Simulation summary

Compound, System, Theory, Remark, Result
bare monoclinic HfO2(-111), "C atom (bonded to 3 H and N; C-N 1.46 Å) of intact adsorbed Zr(NMe2)4, coverage 0.76 per nm²", HSE06 ΔSCF on r²SCAN+rVV10 geometries, "its lab check passed, but had no case like this", "core-level C 1s binding energy (from the vacuum level of the adsorbate-free surface, calibrated to one measured line) 290.90 eV"
"initially unpassivated silicon (111), 2×2 adatom model with rest atoms, after adsorbing 3.9 fluorine atoms per nm²", 1.53 nm² cell, r²SCAN+rVV10, this method missed its lab check on level shifts, shift of the vacuum level from the unmodified surface (against the potential deep in the slab) 0.66 eV